DFT results

When wurtzite-structure GaN containing 12.5 at.% lithium and 12.5 at.% niobium relative to total cations (σ = 0, Ga36Li6Nb6N48 SQS (one configuration), homogeneous P reversal, wurtzite → h-BN-like → inverted wurtzite) is calculated with HSE06 on r2SCAN+rVV10 geometries (remark: not checked against measurements), the ferroelectric switching barrier is 210.9 meV per formula unit.